Simulation summary

adsorbate-free GaP(110), reaction Te (adatom) + P (top layer) → Te (top layer) + P (adatom) (incorporation of an adatom), 1.25 nm² surface cell by r2SCAN+rVV10 → mean length of the Te atom's bonds to the host (as an adatom) 2.70 Å, mean length of the Te atom's bonds to the host (in the top layer) 2.73 Å